| crystal | symmetry | system | functional | result |
|---|---|---|---|---|
| HfMoSe4 | C2/m | - | r2SCAN+rVV10 | lowest optical phonon at the zone centre (negative if imaginary) 70.16 cm⁻¹ |
| Sr₂AuN | R3m | - | PBEsol | lowest optical phonon at the zone centre (negative if imaginary) 63.35 cm⁻¹ |
| CsRbMg₃SiAs₄ | P2 | +1.5% shear strain between [010] and [100] | PBEsol | lowest optical phonon at the zone centre (negative if imaginary) 41.33 cm⁻¹ |
| NbIr₂ | I4/mmm | - | MACE-MPA-0 (machine-learned potential) | lowest optical phonon at the zone centre (negative if imaginary) 20.95 cm⁻¹ |
| PtCu3 | C2/m | - | PBEsol | lowest optical phonon at the zone centre (negative if imaginary) 101.8 cm⁻¹ |
| spinel Mg₂GeO₄ | - | +3% uniaxial strain along [001] | rigid-ion Morse (force field) | lowest optical phonon at the zone centre (negative if imaginary) 188.9 cm⁻¹ |
| PtNi₂Pb | I-4m2 | - | PBEsol | lowest optical phonon at the zone centre (negative if imaginary) 120.9 cm⁻¹ |
| Mg6IrRh2Cu3 | C2/m | at 3 GPa | PBEsol | lowest optical phonon at the zone centre (negative if imaginary) 53.67 cm⁻¹ |
| 1T-HfS₂ | - | +1.5% biaxial strain in the (0001) plane, other dimensions held | LDA | lowest optical phonon at the zone centre (negative if imaginary) 152.5 cm⁻¹ |
| Pb₂GeSe₂Te | P3m1 | - | LDA | lowest optical phonon at the zone centre (negative if imaginary) 47.91 cm⁻¹ |
| AuPd | I41/amd | - | r2SCAN | lowest optical phonon at the zone centre (negative if imaginary) 106.9 cm⁻¹ |
| LaRuIrGa₂ | I-4m2 | - | PBEsol | lowest optical phonon at the zone centre (negative if imaginary) 75.93 cm⁻¹; resistivity from phonons at 300 K (in the basal plane) 50.94 μΩ cm; resistivity from phonons at 300 K (along c) 39.70 μΩ cm; electron-phonon coupling constant λ 0.405; electrons' mean free path at 300 K 6.568 nm |
| Cu₂AlBiO₆ | R3 | - | PBEsol | lowest optical phonon at the zone centre (negative if imaginary) 113.4 cm⁻¹ |
| CsScO₂ | P4/nmm | - | PBEsol | lowest optical phonon at the zone centre (negative if imaginary) 60.49 cm⁻¹; mean electronic relative permittivity 3.677; mean lattice thermal conductivity at 300 K 4.021 W/(m K); lattice thermal conductivity across the c axis at 300 K 5.253 W/(m K); mean lattice thermal conductivity at 300 K with a single isotope of each element 4.029 W/(m K); long-wavelength refractive index (mean over directions) 1.917 |
| KAlC₂O₆ | R-3 | - | PBEsol | lowest optical phonon at the zone centre (negative if imaginary) 123.0 cm⁻¹; mean electronic relative permittivity 2.603; long-wavelength refractive index (mean over directions) 1.613; birefringence (extraordinary less ordinary index) -0.192 |
| LiAsF₆ | R-3 | - | PET-OMAD-S+D3(BJ) (machine-learned potential) | lowest optical phonon at the zone centre (negative if imaginary) 108.0 cm⁻¹ |
| Hf₃Si₂ | P4/mbm | -3% biaxial strain in the (110) plane | r2SCAN | lowest optical phonon at the zone centre (negative if imaginary) 104.5 cm⁻¹ |
| InGa₅P₃Sb₃ | P3m1 | at 3 GPa | PBEsol | lowest optical phonon at the zone centre (negative if imaginary) 19.98 cm⁻¹ |
| TiIr₅P | P4/mmm | on the lattice of TiPt5P | PBEsol | lowest optical phonon at the zone centre (negative if imaginary) 84.63 cm⁻¹ |
| Rb3Cl2Br | P-3m1 | - | r2SCAN | lowest optical phonon at the zone centre (negative if imaginary) 51.89 cm⁻¹ |
| WReS₃Te | P3m1 | +2.25% shear strain between [0001] and [1-100] | r2SCAN+D3(BJ) | lowest optical phonon at the zone centre (negative if imaginary) 19.77 cm⁻¹ |
| Ta₂SiC | Imm2 | on the lattice of W2SiC | PET-MAD-S 1.6 (machine-learned potential) | lowest optical phonon at the zone centre (negative if imaginary) 151.9 cm⁻¹ |
| Y₃Sc₂Ga₂N₇ | I4/mmm | - | PBEsol | lowest optical phonon at the zone centre (negative if imaginary) -228.0 cm⁻¹ |
| B2 RhIn | - | -3% biaxial strain in the (001) plane | HSE03 | lowest optical phonon at the zone centre (negative if imaginary) 168.7 cm⁻¹ |